Computed values

CaGaTaO5 in C2/c, (001) facet, against: SiC
functional: band alignment (HSE06, as a correction to r2SCAN)
remark: about 0.8 eV more on a face of like energy
HSE06 hole injection barrier from cubic SiC: 1.15 eV

Sr(IO3)2 in Pa-3, (111) facet, against: SiC
functional: band alignment (HSE06, as a correction to r2SCAN)
remark: about 2.1 eV less on a face of like energy
HSE06 hole injection barrier from cubic SiC: 0.79 eV
lower of the electron and hole barrier heights from cubic SiC calculated with HSE06: 0.79 eV